Calculated properties

Formula	Case	Method	Remark	net p-electron spin within the atom's projector augmented-wave sphere [electrons]
alpha-alumina	Al-site P, charge -3, spin 1/2, about C1 symmetry, nucleus: O with 4 Al at 1.79 to 2.02 Å, 2.78 Å from the atom with the most spin	DFT-HSE06	this charge is never the stable one	0.020